First-principles data

CrO (P4_2/mmc, No. 131), (001)-plane biaxial strain: +0.8%
functional: CHGNet 0.3.0 (machine-learned potential)
volume: 12.9 Å³/atom